First-principles data

Mg at the Σ27 (115) symmetric tilt grain boundary (tilt axis [1-10]) in fcc Cu, Cu substitutional site, 2.6 Å off the boundary plane, 1 solute/1.00 nm² | r2SCAN (remark: this method missed its lab check) | segregation energy from a substitutional site in bulk Cu (negative if bound) -0.04 eV